a-InGaZnO<sub>4</sub> cooled at a rate of 3 × 10¹² K/s, O atom (bonded to 3 Ga; 2.87 Å from the defect) at an O vacancy holding one H (charge -1; as H on metal; the missing O was bonded to 1 In and 2 Ga; nearest metals Ga at 1.6 Å, In at 1.6 Å, Ga at 2.2 Å, In at 3.1 Å and Ga at 3.6 Å)
functional: HSE06 on r2SCAN geometries
remark: such values missed their lab check; a learned potential made the glass; metals trap two of the electrons, and in HSE06 such forms are almost never as stable as charge +1
quadrupole coupling C_Q of ¹⁷O: 6.13 MHz